Simulation summary

Calculations on the band of the O-H stretch of weakly hydrogen-bonded OH bonded to Si (the higher in wavenumber of 2 such; 2 modes per cell) at the reacting site before the step O-H* + SiMe3(NMe2) → O-SiMe3* + HNMe2 on α-cristobalite SiO2(101) with 4.9 single silanols per nm² (1.6 nm² cell) with HSE06-D3(BJ) (remark: not checked against measurements) yield an integrated IR absorption intensity per cell, polarised along the surface normal of 11 km/mol.